B19 MgCd by r2SCAN -> calculated band-gap energy 0.00 eV
C2 Pb2 Ti1 Zr3 in No. 156 by WC -> density of states within about 0.2 eV of the Fermi energy 0.482 states/eV per atom
Pd6CuAl2 in Fmmm by HSE12 -> density of states within about 0.2 eV of the Fermi energy 0.228 states/eV per atom
Cr1 La2 Mg1 O6 in No. 148, -0.8% biaxial strain in the (0001) plane by r2SCAN -> mean atomic volume 11.6 Å³/atom
Co2 Mn1 Os4 Pd1 in No. 139 by r2SCAN (remark: doubtful: it relaxed to a cell whose proportions differ from the given one's by over 8%; without LO-TO splitting) -> highest-frequency Γ mode without LO–TO splitting 268 cm-1
Cu1 Ni1 P2 Sr1 in No. 5 by r2SCAN -> mean atomic volume 15.9 Å³/atom
Al3 Ga1 In1 O8 in No. 8 by LAK (remark: doubtful: the average over energy may be far from the value at the Fermi level itself, and can even change the other way) -> density of states within about 0.4 eV of the Fermi energy 0.410 states/eV per atom
Ag2 Sr1 Te2 in No. 15 by evGW0@r2SCAN -> calculated minimum direct band gap 2.079 eV